## GaAs(110) surface carrying 13.3 adsorbed hydrogen atoms per nm², with no adsorbates beforehand, 1.35 nm² cell
r2SCAN+rVV10 results
remark: a rebuilt layer, which a real surface needn't reach; from a provisional projection
mean H-Ga ICOHP for added H bonded to 1 Ga: -5.79 eV
ICOBI bond index of the H–Ga bonds, averaged over added H with Ga coordination number 1: 0.91